Calculated properties

monoclinic Ag4CdGe2S7 [Cc, monoclinic], neutral Ag vacancy by r²SCAN → net moment change per monovacancy (ΔM_vac) 0.00 μ_B
ThSnN [P4/nmm], neutral N vacancy by r²SCAN → net moment change per monovacancy (ΔM_vac) 0.00 μ_B
Heusler ScPd2Al [Fm-3m, cubic], neutral Pd vacancy by LDA → net moment change per monovacancy (ΔM_vac) 0.00 μ_B
BiSb3S6 [P21/m], neutral Bi vacancy by r2SCAN+rVV10 → net moment change per monovacancy (ΔM_vac) 0.00 μ_B
InSn7 [P-43m], neutral In vacancy by r²SCAN → net moment change per monovacancy (ΔM_vac) 0.00 μ_B
tetragonal AgHg2InTe4 [I-42m, tetragonal], neutral Ag vacancy by r2SCAN+rVV10 → net moment change per monovacancy (ΔM_vac) 0.00 μ_B
SrCoGe2O6 [C2/c], neutral O vacancy by r2SCAN+U → net moment change per monovacancy (ΔM_vac) 0.00 μ_B
Li4Cu3Mn3Sb2O16 [Cm], neutral O vacancy by r²SCAN → net moment change per monovacancy (ΔM_vac) 5.98 μ_B
orthorhombic CaLu2ZrN4 [Cmmm, orthorhombic], neutral N vacancy by r²SCAN → net moment change per monovacancy (ΔM_vac) 0.00 μ_B
monoclinic CsAg3Se2 [C2/m, monoclinic], neutral Se vacancy by HSE06 → net moment change per monovacancy (ΔM_vac) 0.00 μ_B
AgHg2BSe4 [I-4], neutral Hg vacancy by r2SCAN+rVV10 → net moment change per monovacancy (ΔM_vac) 0.00 μ_B
monoclinic Ca2Hf3O8 [C2/m, monoclinic], neutral O vacancy by r²SCAN → net moment change per monovacancy (ΔM_vac) 0.00 μ_B
orthorhombic Ho2CuS [Cmcm, orthorhombic], neutral Cu vacancy by r²SCAN (remark: 4f moments left out) → net moment change per monovacancy (ΔM_vac) 0.00 μ_B
tetragonal Zn5In2Te8 [I-4m2, tetragonal], neutral Te vacancy by r2SCAN+rVV10 → net moment change per monovacancy (ΔM_vac) 0.00 μ_B
V3Fe4Ga [R-3m], neutral Fe vacancy by r²SCAN → net moment change per monovacancy (ΔM_vac) -3.86 μ_B
trigonal Ga3SiCN3 [P3m1, trigonal], neutral N vacancy by r²SCAN → net moment change per monovacancy (ΔM_vac) 1 μ_B